formula & space group & system & theory & remark & result \\
\hline
4H-silicon carbide & P6$_3$mc & point defect Al$_{\mathrm{C}}$, at the h site of C, total magnetic moment 2 μ_B for q = +1 and 1 μ_B for q = 0 & DD-r2SCAN & the same atoms are lower as another defect; the spin is unsure; such values missed their lab check & energy released on relaxing charge state +1 from the equilibrium geometry of charge state 0 to its own 0.38 eV; Huang–Rhys factor S for relaxation in charge state +1 from the geometry of charge state 0 5.7; effective phonon energy ħΩ in charge state +1, along the +1/0 configuration coordinate 58 meV; energy released on relaxing charge state 0 from the equilibrium geometry of charge state +1 to its own 0.39 eV; Huang–Rhys factor S for relaxation in charge state 0 from the geometry of charge state +1 5.7; effective phonon energy ħΩ in charge state 0, along the +1/0 configuration coordinate 61 meV \\
the reaction HCOOH* → HCO* + OH* on Rh(211) precovered with 1.7 (EtCp) per nm² & - & 1.78 nm² cell & RPBE//rev-vdW-DF2 & - & E$_a$ from the adsorbed reactant 0.76 eV; reverse reaction barrier with respect to separately adsorbed products 1.30 eV \\
gaseous PtCl2(PMe3) & - & name: dichloro(trimethylphosphine)platinum & binary-encounter-Bethe (BEB) theory on G0W0 levels//ωB97X-D3(BJ) & not checked against measurements & maximum total EI cross section 27.7 Å²; electron energy at the peak of the ionisation cross section 69 eV \\
hexagonal lanthanum oxide & P$\bar{3}$m1 & point defect Ni$_{\mathrm{La}}$, net magnetization 3 μB (q = 0), 2 μB (q = -1) & HISS & the carrier changes its orbital on the way; the host also self-traps holes; from an extrapolated curve; such barriers missed their lab check, and real ones can be far lower & classical barrier to hole trapping by the defect in charge state -1, from configuration-coordinate curves 0.03 eV \\
lone Ni adatom at a square-microfaceted A step on Cu(111) & - & - & transition-state theory on r2SCAN+rVV10 & this method missed its lab check on barriers; the prefactor is assumed, and may be tenfold off & Γ$_{ex}$ per path for step descent at 25 °C 2.3e+06 s⁻¹; Γ$_{ex}$ per path for step descent at 100 °C 3.6e+07 s⁻¹; Γ$_{ex}$ per path for step descent at 250 °C 8.5e+08 s⁻¹; Γ$_{ex}$ per path for step descent at 400 °C 4.9e+09 s⁻¹ \\
amorphous Al2O3 on amorphous InGaZnO4 & - & O atom (bonded to 1 Al at 1.79 Å, 1 Ga at 1.90 Å and 1 Zn at 1.97 Å; 4.3 Å from the defect's centre; 1.8 Å into the amorphous InGaZnO4 from the interface) at an O vacancy with added 2 Cl (charge 0; 0.4 Å into the amorphous InGaZnO4 from the interface) in a stack & HSE06 ΔSCF & atoms' shifts narrowly missed their lab check; one small model of the interface; includes a wider rearrangement of the stack & O 1s core-level shift relative to the same atom in the defect-free structure 1.03 eV \\
rhombohedral barium titanate & R3m & point defect Cd$_{\mathrm{Ba}}$ & HSE06 & - & nearest-neighbour Cd–O distance, charge state +4 2.28 angstrom; displacement of Cd from the lattice site in charge state +4 0.69 angstrom; nearest-neighbour Cd–O distance, charge state +2 2.30 angstrom; displacement of Cd from the lattice site in charge state +2 0.52 angstrom; nearest-neighbour Cd–O distance, charge state 0 2.31 angstrom; displacement of Cd from the lattice site in charge state 0 0.57 angstrom \\
gas-phase ligand-exchange reaction MoO$_2$Br$_2$ + SiCl(CH$_3$)$_3$ → MoO$_2$BrCl + SiBr(CH$_3$)$_3$ & - & - & ωB97M-V//ωB97X-D3(BJ) & - & Eckart transmission coefficient for the highest-energy transition state at 100 °C 1; Eckart transmission coefficient for the highest-energy transition state at 200 °C 1; Eckart transmission coefficient for the highest-energy transition state at 300 °C 1; Eckart transmission coefficient for the highest-energy transition state at 400 °C 1 \\
MgO (magnesium oxide) & Fm$\bar{3}$m & V$_{\mathrm{Mg}}$-F$_{\mathrm{O}}$ associate, charge +1, spin 1, about Cs symmetry, nucleus: F with 5 Mg at 2.08 to 2.20 Å, part of the defect, 4.32 Å from the atom with the most spin & HSE06 & HSE06, which gave the structure, may spread the hole too far; in a test radical the isotropic part was over 25% off the all-electron value & a$_{iso}$(¹⁹F) -3.97 MHz; anisotropic hf coupling A$_{aniso}$ of ¹⁹F (A∥ = A$_{iso}$ + 2A_aniso) 1.74 MHz \\
(2×1) Si$_{0.5}$Ge$_{0.5}$(100) with one hydrogen atom chemisorbed on each atom of the surface dimers & - & etch step (*Ge)2(*SiH)Ge• + HCl(g) → (*Ge)2(*SiH)GeCl + H(g) (the dangling bond taking Cl from HCl), 1.22 nm² supercell & HSE06-D3(BJ)//r2SCAN+rVV10 & this method missed its lab check on barriers; one random arrangement of the alloy; semilocal DFT tends to lower or remove radicals' barriers & activation energy from the adsorbed state 1.14 eV; TS energy relative to isolated reactants 0.88 eV; ΔE‡_rev (adsorbed products → TS) 0.15 eV; effective barrier (largest energy rise from an earlier to a later state along the pathway, including desorption) 1.14 eV \\
bare (101) surface of anatase TiO$_2$ & - & surface Ti atom (bonded to 5 O, and to N of the adsorbate; 0.7 Å below the adsorbate-free surface's top heavy atom) beside intact adsorbed NH3, coverage 0.86 × 10¹⁴ cm⁻² & r2SCAN on r2SCAN+rVV10 geometries & - & Ti Bader charge (ground state) 2.30 e; Ti Bader charge (core-hole state, incl. hole charge) 2.10 e \\
zircon-type ZrSiO$_4$ & - & H$_{\mathrm{i}}$-F$_{\mathrm{O}}$ associate, charge +1, spin 1/2, about C1 symmetry, nucleus: H with 1 O at 0.99 Å, part of the defect, 2.83 Å from the atom with the most spin & HSE06 & this charge is never the stable one & A$_{iso}$(¹H) 5.64 MHz; T(¹H) (A∥ = A$_{iso}$ + 2T) 2.94 MHz; local spin population from Voronoi analysis 0.005 electrons; l = 0 projected spin population in the atom's PAW sphere 0.001 electrons \\
protolytic elimination of CH$_4$ from Al(CH$_3$O)(CH$_3$)Cl + CH$_3$OH to form Al(CH$_3$O)$_2$Cl in the gas phase & - & - & transition-state theory with Eckart tunneling on PBE0-D3(BJ)//ωB97X-D3(BJ) & the same calculation in ωB97M-V missed its lab check on rates; overstated, as the saddle lies below the reactants & base-10 logarithm of the limiting high-pressure rate constant k$_∞$ in cm³ molecule⁻¹ s⁻¹ at 100 °C -12.1; base-10 logarithm of the limiting high-pressure rate constant k$_∞$ in cm³ molecule⁻¹ s⁻¹ at 200 °C -12.6; base-10 logarithm of the limiting high-pressure rate constant k$_∞$ in cm³ molecule⁻¹ s⁻¹ at 300 °C -12.9; base-10 logarithm of the limiting high-pressure rate constant k$_∞$ in cm³ molecule⁻¹ s⁻¹ at 400 °C -13.1 \\
beryllium- and silicon-codoped wurtzite GaN, with 25% and 25% of cation sites occupied, respectively & - & σ = 0, Ga$_{24}$Be$_{12}$Si$_{12}$N$_{48}$ SQS (one configuration), homogeneous P reversal, wurtzite → h-BN-like → inverted wurtzite & r²SCAN & not checked against measurements & energy barrier for polarization reversal 486.5 meV per formula unit; energy of the polarization-reversed state with respect to the starting state, for a fixed dopant arrangement -2.8 meV per formula unit; P$_s$ along c (ΔP/2) 146.5 μC cm⁻² \\
β-silicon nitride & P6$_3$/m & point defect Os$_{\mathrm{Si}}$, charge -1, spin 1/2, about Cs symmetry, nucleus: Si with 4 N at 1.67 to 1.78 Å, 2.71 Å from the atom with the most spin & r2SCAN on HSE06 geometries & - & local spin population from Voronoi analysis 0.003 electrons \\
bare (111) surface of cubic bixbyite In$_2$O$_3$ & - & etch step *InF2 + HF(g) → *InF2-F + H (on 1 O), where F is shared with In and In (HF splitting its H-F bond; once the site has reacted with 2 HF), 1.78 nm² supercell & r2SCAN+rVV10 & - & equilibrium length of the product's new In-F bond 2.42 angstrom \\
gaseous PhCHO & - & name: benzaldehyde & G0W0@ωB97X-D3(BJ)//ωB97X-D3(BJ) & - & ionization energy of occupied level 1, counted from the highest, degenerate levels grouped 9.7 eV; ionization energy of occupied level 2, counted from the highest, degenerate levels grouped 10.2 eV; ionization energy of occupied level 3, counted from the highest, degenerate levels grouped 12.8 eV; ionization energy of occupied level 4, counted from the highest, degenerate levels grouped 13.1 eV; ionization energy of occupied level 5, counted from the highest, degenerate levels grouped 14.1 eV; ionization energy of occupied level 6, counted from the highest, degenerate levels grouped 15.0 eV \\
ZrF$_4$($\bar{1}$11) in the β phase & - & reaction ZrI2* + 2 F* → Zr vacancy + ZrF2I2(g) at a top Zr atom (originally bonded to 6 F), surface unit cell of 1.80 nm² & RPBE//r2SCAN+rVV10 & not checked against measurements & etch product desorption energy -0.42 eV \\
gas-phase dissociative ionization e⁻ + Se(NEtMe)2 → Se(NEtMe)⁺ + NEtMe + 2 e⁻ & - & - & ωB97M-V//ωB97X-D3(BJ) & not checked against measurements & thermochemical threshold E$_{th}$(0 K) 9.36 eV \\
amorphous phase of In-Ga-Zn-O with 3:2:1 cation stoichiometry & - & O atom (neighbours In at 2.09 Å (which has 6 O), In at 2.12 Å (6 O), In at 2.32 Å (6 O), In at 2.33 Å (5 O)), quenched sample no. 8, free of defects, convolved with a 1 eV broadening function, energies calibrated on the observed peak of ZnO & r2SCAN with a full core hole & such values missed their lab check; a learned potential made the glass & E$_{onset}$ (O K-edge, σ = 0.25 Mb) 531.40 eV; absorption-weighted mean photon energy ⟨E⟩ at the O K edge from 528 to 548 eV 538.13 eV; O K-edge NEXAFS peak position (1st of 3) 533.3 eV; O K-edge XAS peak position (peak 2 of 3) 538.7 eV; E$_{peak}$ (O K-edge absorption, peak 3 of 3) 544.1 eV \\
clean NiAl(110) & - & ordered monolayer of the alcohol C12H26O (R-OH → RO* + ½ H2, R = dodecyl), 4.33 molecules/nm², 1 per cell & rev-vdW-DF2 & this kind of calculation missed its lab check; such changes were mostly too negative & overlayer-induced change in work function ΔW -1.90 eV \\
isolated Cu adatom on monolayer WSe$_2$ under 3% biaxial tensile strain & - & - & r2SCAN+rVV10 & this method missed its lab check on barriers & adatom migration barrier for hopping in the most favorable direction 0.298 eV \\
Ti (titanium) & P6$_3$/mmc & freestanding 5.1-nm-thick (0001)-oriented thin film, 22-layer slab & PBEsol on rescaled r2SCAN geometries & this method missed its lab check on elements' work functions & work function 4.52 eV \\
polar orthorhombic hafnium oxide & Pca2$_1$ & V$_{\mathrm{O}}$-Zr$_{\mathrm{Hf}}$ associate, charge +1, spin 1/2, on the O site with 3 Hf at a mean 2.10 Å, about C1 symmetry, nucleus: O with 3 Hf at 2.05 to 2.14 Å, 3.2 Å from the atom with the most spin & PBEsol on HSE06 geometries & the electron may be partly the host's own & isotropic hyperfine parameter a for ¹⁷O -10.7 MHz; anisotropic ¹⁷O hyperfine coupling constant b (A∥ = a + 2b) -3.47 MHz; quadrupolar coupling constant χ of oxygen-17 1.11 MHz; local spin population from Voronoi analysis 0.046 electrons \\
α-Al2O3 & R-3c & Ta on Al's site, charge 0, spin 1, about C3 symmetry, nucleus: Al with 6 O at 1.84 to 1.98 Å, 3.57 Å from the atom with the most spin, mean of 3 alike & r2SCAN on HSE06 geometries & the isotropic part lacks core polarization & ²⁷Al isotropic hyperfine coupling constant 11.2 MHz; b(²⁷Al) = (A$_∥$ − A$_{iso}$)/2 0.75 MHz \\
monoclinic ZrO2 & P21/c & Al on Zr's site next to Ga on Zr's site, charge 0, atom: Al with 6 O at 1.85 to 2.16 Å, part of the defect & r²SCAN & - & net Bader charge on Al in the ground state 2.52 e \\
zinc-blende gallium arsenide & - & Si$_{\mathrm{As}}$-Ga$_{\mathrm{As}}$ associate, charge 0, spin 1/2, about C1 symmetry, nucleus: Si with 4 Ga at 2.36 to 2.45 Å, part of the defect, 4.09 Å from the atom with the most spin & r2SCAN on HSE06 geometries & sensitive to the k-mesh & local spin population from Voronoi analysis 0.008 electrons \\
(CH3)3CNH2 adsorbed on Mo(110) precovered with 2.9 (CH3)3CN per nm² & - & 1.75 nm² cell & rev-vdW-DF2 & - & nearest surface Mo distance from adsorbate N 2.40 angstrom; d$_{max}$(C-C) within the adsorbate 1.54 angstrom; length of the C–N bond in the adsorbed state 1.50 angstrom \\
wurtzite AlN with Mg on 12.5% of the cation sites and compensating vacancies on 4.17% of the N sites & - & σ = 0, Al$_{42}$Mg$_6$N$_{46}$ SQS (one configuration), homogeneous P reversal, wurtzite → h-BN-like → inverted wurtzite & r2SCAN+rVV10 & - & P$_s$ along c (ΔP/2) 120.4 μC cm⁻²; mean anion displacement between the two polarization states, relative to the cations 1.128 angstrom; average effective charge carried by an anion during switching -2.98 e \\
SiO$_2$ on Si$_{0.75}$Ge$_{0.25}$(001) biaxially strained to the Si lattice constant & - & interstitial H (charge -1; 8.7 Å into the Si0.75Ge0.25 from the interface; nearest its centre are H at 0.0 Å, Si at 1.7 Å and Si at 2.4 Å) in a stack & PBEsol on HSE06 geometries & atoms' shifts narrowly missed their lab check; one small model of the interface; the alloy is an ordered stand-in & defect-induced Si 2p core-level binding-energy shift without final-state effects, for an individual atom 1.7 Å from the defect centre -0.48 eV; defect-induced Si 2p core-level binding-energy shift without final-state effects, for an individual atom 2.4 Å from the defect centre -0.35 eV; defect-induced Si 2p core-level binding-energy shift without final-state effects, for an individual atom 2.5 Å from the defect centre -0.29 eV; defect-induced Ge 2p core-level binding-energy shift without final-state effects, for an individual atom 2.5 Å from the defect centre -0.32 eV; average initial-state Si 2p BE shift due to the defect for 2 atoms 2.6 Å from its center -0.42 eV; defect-induced Si 2p core-level binding-energy shift without final-state effects, for an individual atom 2.7 Å from the defect centre -0.36 eV \\
wurtzite zinc oxide & P6$_3$mc & V$_{\mathrm{O}}$-S$_{\mathrm{O}}$ associate, charge +1, spin 1/2, about Cs symmetry, nucleus: Zn with 3 O at 1.91 to 1.94 Å, 3.51 Å from the atom with the most spin & PBEsol on HSE06 geometries & this charge is never the stable one & ⁶⁷Zn quadrupolar coupling constant C$_Q$ 52.4 MHz; local spin population from Voronoi analysis 0.062 electrons \\
ordinary bond between two As atoms in the near-interface region of Al$_2$O$_3$ on (001)-oriented, As-terminated In$_{0.5}$Ga$_{0.5}$As & - & 1.2 Å into the In0.5Ga0.5As from interface 1, the upper As-terminated (001) face of In0.5Ga0.5As against Al2O3, total charge 0, reaction: among the atoms of As-As + HCl, a step that breaks As-As and As-H and forms As-As and As-H & RPBE & one path at one site in one model; not checked against measurements & energy of the final state relative to the initial state -0.73 eV \\